At the r²SCAN+rVV10 level, the reaction HF(g) → F(surface) + 1/2 H2(g) on initially clean GaN(10$\bar{1}$0) after adsorption of 2.0 F atoms per nm² (0.99 nm² cell) (remark: not checked against measurements) shows a mean reaction energy (from zero up to this coverage) of -0.39 eV.
At the r2SCAN meta-GGA level, a Ga atom (neighbours O at 1.78, 1.83, 1.84 and 1.93 Å; nearest metal In at 3.02 Å) in amorphous indium-gallium oxide (3:1 In:Ga) (defect-free, quenched sample 6) (remark: not checked against measurements; a learned potential made the glass) shows an initial-state Ga 1s binding-energy shift (relative to its element's mean in the defect-free film) of -0.04 eV.
According to HSE06 ΔSCF on r²SCAN geometries, an O atom (of a hydroxyl; neighbours Ga at 1.87 Å (which has 4 O), Zn at 2.16 Å (5 O); H at 0.971 Å; 0.97 Å from the defect) at interstitial H (charge -1; as a hydroxyl; nearest metals Ga at 2.3 Å, Zn at 2.6 Å, Zn at 2.7 Å, Ga at 2.7 Å and Ga at 3.4 Å) in amorphous gallium-zinc oxide (1:5 Ga:Zn) (remark: a learned potential made the glass; metals trap two of the electrons, and in HSE06 such forms are almost never as stable as charge +1; without the cell's charged background, about 0.2 eV higher per unit of positive charge) has a core-level O 1s binding-energy shift (relative to its element's mean in the defect-free film) of 1.04 eV.
At the r²SCAN with HSE06 band edges level, N on O's site in monoclinic ZrO2 (space group P21/c) (on the 4e site with 3 Zr + 1 O neighbours at a mean 2.21 Å, in the growth that favours it most, with chemical potentials relative to the elements of -1.03 eV for N and -4.17 eV for O) (remark: not checked against measurements) shows a formation energy with Fermi level at valence band top (charge +1) of 0.65 eV.
According to RPBE on r²SCAN geometries, an extra In atom in amorphous Ta39Al14N47 (relaxed from the largest voids, mean over sites) (remark: the same calculation in r2SCAN missed its lab check; a learned potential made the glass; other atoms move most in some hops; single hops understate the barrier to diffusion) has a barrier of the easiest single hop of 1.71 eV and a solution energy at the easiest hop's saddle (against bulk In) of 4.63 eV.
At the PBEsol at r²SCAN's lattice level, N substituting for O paired with Mg substituting for Hf in o-HfO$_2$ (space group Pca2$_1$, orthorhombic) (charge +3, at a 3-fold site of O, C1 symmetry, local vibrational mode: the 2nd highest of 3, an asymmetric O-N-O stretch) (remark: its lab check passed, but had no case like this) shows a harmonic wavenumber of 1232 cm-1.
At the PBEsol ΔSCF on r²SCAN+rVV10 geometries level, a Ta atom (bonded to 5 F, and to O of the surface) of intact adsorbed TaF5 on Ir(111), with a quarter layer of O in fcc hollows (2×2) (coverage 0.98 per nm²) (remark: its lab check passed, but had no case like this; its calibration, in a metal, may not carry over; a bond of the surface opens; less sure for a transition metal in a compound) shows a core-level Ta 4f7/2 binding energy (from the Fermi level, calibrated to one measured line) of 25.15 eV.
At the rev-vdW-DF2 level, 5L MoS$_2$ with layer sequence AbA–BcB–CaC–BcB–AbA (bottom to top) (sites lettered from the bottom, anions in capitals) (remark: not checked against measurements; this method probably binds layers somewhat too strongly) shows an interlayer binding energy (per interface) of 22.66 meV/Å².
According to LAK on r²SCAN geometries, a Ga atom (bonded to 5 O; to 6 O without the defect; 2.31 Å from the defect) at an O vacancy holding one H (charge -1; as H on metal; the missing O was bonded to 2 In and 2 Ga; nearest metals In at 1.6 Å, In at 2.1 Å, Ga at 2.2 Å, Ga at 2.3 Å and Zn at 3.4 Å) in amorphous In-Ga-Zn oxide (In:Ga:Zn = 2:3:1) (remark: such values missed their lab check; a learned potential made the glass; metals trap two of the electrons, and in HSE06 such forms are almost never as stable as charge +1) has a quadrupole coupling C_Q of ⁷¹Ga of 17.3 MHz.
According to HSE06 hybrid DFT, an interfacial Si dangling bond with two Si and one Ge neighbours at SiO$_2$ on Si$_{0.5}$Ge$_{0.5}$(001) coherently strained to Si (0.8 Å into the Si0.5Ge0.5 from interface 2, total charge 0, reaction: Si• + HCl → Si-Cl + H) (remark: one path at one site in one model; the released atom ends up bonded, not free; not checked against measurements) has an energy of the initial state relative to the neutral dangling bond alone and HCl in the gas of 1.37 eV and an energy of the final state relative to the neutral dangling bond alone and HCl in the gas of 0.43 eV.
At the RPBE//rev-vdW-DF2 level, the reaction Rh(CH2CHCH2)3* → Rh(CH2CHCH2)2* + CH2CHCH2* on Rh(211) precovered with 7.3 CO per nm² (1.78 nm² cell) (remark: it binds differently on the clean surface; the clean surface's value is doubtful) shows an energy of the transition state less that on the clean surface, both relative to the gas of 3.11 eV.
At the ωB97M-V/SMD//B3LYP-D4 level, the first intermediate in the aqueous cleavage of the Sn-O bond of Sn(CH3)(OH)2-OSn(OH)2CH3 (a cluster model of a tin-oxo resist) by oxalic acid (3 further explicit waters, etchant at 1 mol/L, a path on which the metal first binds the new group; at this point: with the bond whole and a new group other than water on the metal) shows a Sn-O Wiberg bond order (bond to the leaving group) of 0.40 and an intrinsic atomic orbital charge on the leaving O of -0.82 e.
At the LAK with a full core hole on r²SCAN geometries level, an O atom (neighbours Zn at 1.84 Å (which has 4 O), Zn at 1.96 Å (4 O), Zn at 2.00 Å (5 O), In at 2.54 Å (5 O)) in amorphous indium-zinc oxide (1:5 In:Zn) (defect-free, quenched sample 2, 1 eV broadening, energy scale calibrated to ZnO's measured peak) (remark: not checked against measurements; a learned potential made the glass) shows a peak cross-section of the O K-edge absorption (1st of 4 peaks) of 0.71 Mb, a peak cross-section of the O K-edge absorption (2nd of 4 peaks) of 0.95 Mb, a peak cross-section of the O K-edge absorption (3rd of 4 peaks) of 0.49 Mb and a peak cross-section of the O K-edge absorption (4th of 4 peaks) of 0.38 Mb.
According to HSE06 hybrid DFT, Mn substituting for Ti in rutile TiO$_2$ (space group P4$_2$/mnm, tetragonal) (charge 0, spin 3/2, about D2h symmetry, nucleus: Ti with 6 O at 1.93 to 1.99 Å, 2.93 Å from the atom with the most spin, mean of 2 alike) (remark: not checked against measurements) has a quadrupole coupling eQVzz/h of ⁴⁷Ti of -21.4 MHz and a field-gradient asymmetry η of 0.09.
At the HSE06 on r²SCAN geometries level, a Zn atom (bonded to 4 O; 3.47 Å from the defect) at interstitial H (charge -1; as a hydroxyl; nearest metals Ga at 2.3 Å, Ga at 2.5 Å, Ga at 2.5 Å, Zn at 3.0 Å and Zn at 3.5 Å) in amorphous gallium-zinc oxide (1:2 Ga:Zn) (remark: such values missed their lab check; a learned potential made the glass; metals trap two of the electrons, and in HSE06 such forms are almost never as stable as charge +1) shows a quadrupole coupling C_Q of ⁶⁷Zn of 35.6 MHz.
At the r²SCAN with semicore states level, an In atom (bonded to 5 O at 2.04 to 2.16 Å) in amorphous In$_2$O$_3$ (a-In$_2$O$_3$) (defect-free, quenched sample 5) (remark: such values missed their lab check, which had only other elements; a learned potential made the glass) shows a quadrupole coupling C_Q of ¹¹⁵In of 128 MHz.
According to PBEsol on HSE06 geometries, Cl substituting for O paired with C substituting for Al in sapphire (Al$_2$O$_3$) (charge +1, spin 1/2, about C1 symmetry, nucleus: Al with 6 O at 1.83 to 1.97 Å, 2.71 Å from the atom with the most spin) has a quadrupole coupling eQVzz/h of ²⁷Al of 2.08 MHz and a net spin on the atom (in its Voronoi cell) of 0.012 electrons.
At the harmonic transition-state theory on optB88-vdW//rev-vdW-DF2 level, the dissociation of adsorbed HCHO into adsorbed CH$_2$ and O on Cl-precovered Ru(0001) (5.9 Cl atoms per nm²) (1.02 nm² cell) (remark: the same calculation in rev-vdW-DF2 missed its lab check on clean surfaces' barriers) shows a log10 of the forward rate constant in s⁻¹ (200 °C) of 3.2, a log10 of the forward rate constant in s⁻¹ (300 °C) of 5.0, a log10 of the forward rate constant in s⁻¹ (400 °C) of 6.2 and a log10 of the backward rate constant in s⁻¹ (300 °C, per site at unit coverages) of -2.8.
According to harmonic transition-state theory on r²SCAN+rVV10//rev-vdW-DF2, the elementary step CH$_3$CH$_2$OH* + F* → CH$_3$CH$_2$O* + HF* on Pt(111) (remark: the same calculation in rev-vdW-DF2 missed its lab check on barriers; a lower minimum lies just before the saddle) has a log10 of the forward rate constant in s⁻¹ (200 °C, per site at unit coverages) of 13.0, a log10 of the forward rate constant in s⁻¹ (300 °C, per site at unit coverages) of 13.1 and a log10 of the forward rate constant in s⁻¹ (400 °C, per site at unit coverages) of 13.1.
According to DFT (PBEsol), the band of the Si-O stretch of OH bonded to Si (mixed with the motion of the slab's own bonds; bend of OH bonded to Si; 7 modes per cell) at the reacting site after the step Sn-O-H* + HfCl4 → Sn-O-HfCl3* + HCl (earlier: SnCl4 binds at O-H and loses Cl as HCl, then H2O replaces the grafted group's Cl with OH, releasing HCl (three times)) on α-cristobalite SiO$_2$(101) with a single-silanol density of 4.9 nm⁻² (1.6 nm² cell) (remark: not checked against measurements; the product may have lower forms) has an infrared intensity (per cell, field normal to the surface) of 210 km/mol.
At the r²SCAN + one-dimensional multiphonon theory with HSE06 coupling level, Au substituting for Zn in ZnO (net spin 0 μB at charge +1 and 1 μB at charge 0) (remark: one vibration describes it poorly; from an extrapolated curve; such values missed their lab check badly, and real capture can be far faster) shows a direct multiphonon capture cross-section at 300 K (hole capture at charge 0) of 2.8e-17 cm².
According to r2SCAN meta-GGA, O interstitial near the o-Hf$_{0.5}$Zr$_{0.5}$O$_2$(100)/a-SiO$_2$ interface (0.5 Å into the amorphous SiO2 from interface 2, bonded to 1 O + 1 Zr at charge 0, bonded to 1 Hf + 1 Si + 1 Zr at charge -2, Fermi level at the VBM of orthorhombic Hf0.5Zr0.5O2, against O2 molecules) (remark: one site in one model; not checked against measurements) has a formation energy (charge 0) of 1.89 eV and a formation energy (charge -2) of 3.64 eV.
According to HISS + transition-state theory with a kT/h prefactor, a single oxygen vacancy near the interface between (100)-oriented orthorhombic Hf$_{0.5}$Zr$_{0.5}$O$_2$ and the amorphous Al$_2$O$_3$ beneath it (5.1 Å into the amorphous Al2O3 from interface 1, total charge +1, reaction: H in the O vacancy → the vacancy + H on a nearby anion) (remark: one path at one site in one model; an end point may not be fully relaxed; not checked against measurements) has a log10 of the zero-point-corrected forward rate per second (at 125 °C) of -29.1 and a log10 of the zero-point-corrected forward rate per second (at 400 °C) of -11.7.
At the r2SCAN meta-GGA level, Fe diffusing interstitially in Ti$_2$AlN (space group P6$_3$/mmc, hexagonal) shows a magnetic moment of Fe (in the lowest state) of 2.07 μB, a relaxation volume (in the lowest state) of 9.6 Å³, a shortest Fe-Al distance (in the lowest state) of 2.20 Å and a shortest Fe-Ti distance (in the lowest state) of 2.55 Å.
At the HSE06 (relaxed in HSE06) level, substitutional N on the O site in amorphous Ga-Zn-O (Ga:Zn = 5:1) (remark: a learned potential made the glass; not checked against measurements, and a related check on crystals missed) shows a standard deviation over sites of the transition level (+1/-1) of 0.27 eV, a standard deviation over sites of the transition level (+1/0) of 0.47 eV, a standard deviation over sites of the transition level (0/-1) of 0.23 eV, a standard deviation over sites of the transition level above valence band (+1/-1) of 0.30 eV, a standard deviation over sites of the transition level above valence band (+1/0) of 0.47 eV and a standard deviation over sites of the transition level above valence band (0/-1) of 0.28 eV.
At the r2SCAN meta-GGA level, an H atom (of a hydroxyl; nearest O at 0.990 and 1.81 Å; its O has In at 2.10 Å (which has 5 O), Zn at 2.26 Å (5 O), In at 2.28 Å (5 O)) at an O vacancy holding two H (charge +2; as one H on metal and a hydroxyl; the missing O was bonded to 3 In and 1 Zn; nearest metals In at 2.2 Å, In at 2.4 Å, Zn at 2.5 Å, In at 3.1 Å and In at 3.2 Å) in amorphous mixed oxide of indium, gallium and zinc in the atomic proportions 1:3:6 (remark: such values missed their lab check, which had only other elements; a learned potential made the glass) shows a quadrupole coupling C_Q of ²H of 0.223 MHz and a field-gradient asymmetry η of 0.02.
According to PBEsol on r²SCAN geometries, an added Li atom in a-W$_{36}$Si$_{14}$N$_{50}$ (relaxed from the largest voids, mean over sites) (remark: the same calculation in r2SCAN missed its lab check; a learned potential made the glass; single hops understate the barrier to diffusion) has a barrier of the easiest single hop of 1.28 eV.
At the PBEsol ΔSCF on r²SCAN+rVV10 geometries level, a Si atom (in H2ISi; bonded to 2 H and I, and to As of the surface) of reacted SiH2I2 (split into H2ISi (on As) and I (on In)) on bare (110) face of In$_{0.5}$Ga$_{0.5}$As (coverage 0.69 per nm²) (remark: its lab check passed, but had no case like this; the alloy is an ordered stand-in; other products may be lower) shows a core-level Si 2p3/2 binding energy (from the vacuum level of the adsorbate-free surface, calibrated to one measured line) of 105.87 eV.
At the HSE06 hybrid DFT level, Os on Ti's site in tetragonal SrTiO3 (space group I4/mcm) (charge 0, spin 1, about C1 symmetry, nucleus: O with 1 Os at 1.94 Å, 1 Ti at 2.00 Å and 3 Sr at 2.68 to 2.78 Å, 1.94 Å from the atom with the most spin) (remark: some of the distortion may be the host's own) shows an isotropic ¹⁷O hyperfine coupling a of -3.67 MHz, an axial ¹⁷O hyperfine coupling b (A∥ = a + 2b) of 6.17 MHz, a quadrupole coupling eQVzz/h of ¹⁷O of -3.35 MHz, a field-gradient asymmetry η of 0.02, a net spin on the atom (in its Voronoi cell) of 0.158 electrons and a net s spin on the atom (in its PAW sphere) of 0.002 electrons.
According to PW6B95-D3(BJ)//ωB97X-D3(BJ), the gas-phase protolysis Mo(CH2CHCH2)Cp(CO)2 + CH3CH(CH3)OH → Mo(CH3CH(CH3)O)Cp(CO)2 + CH3CHCH2 (remark: the same calculation in ωB97M-V missed its lab check on activation energies) has an activation enthalpy at 298 K (from separated reactants, singlet path) of 92.5 kJ/mol.
At the B2GP-PLYP-D3(BJ)//ωB97X-D3(BJ) level, gaseous PdF(hfac) (name: fluoro(hexafluoroacetylacetonato)palladium) (remark: not checked against measurements; spin-contaminated) shows a vertical ionization energy of 10.49 eV and an adiabatic ionization energy of 10.09 eV.
According to DFT (PBEsol), N in the Cu (fcc) Σ27 (115)[1$\bar{1}$0] symmetric tilt grain boundary (1.0 solute atoms per nm²) (remark: the same calculation in r2SCAN missed its lab check; may depend on the cell's size) has a segregation energy from its most stable site in bulk Cu (negative if bound) (most stable site) of -0.62 eV.